Calculations on nickel monosilicide (space group Pnma, No. 62) (MnP-type, axes b < a < c, loaded in hydrostatic tension) with r2SCAN meta-GGA yield an elastic modulus under equal triaxial loading (3B = 3 × bulk modulus) of 534 GPa.